r2SCAN+rVV10 predicts that HNMe2 adsorbed on TiN(111), with a full layer of F in the places of the next N (coverage 1.08 per nm², intact) (remark: an idealized termination) has a shortest nonbonded distance from adsorbate N to surface Ti of 3.29 Å.